Simulation summary

| compound | symmetry | method | remark | top zone-centre optical mode [cm⁻¹] |
|---|---|---|---|---|
| ordered Sn0.25Si0.75 | Cm, no. 8 | r²SCAN | without LO-TO splitting | 489 |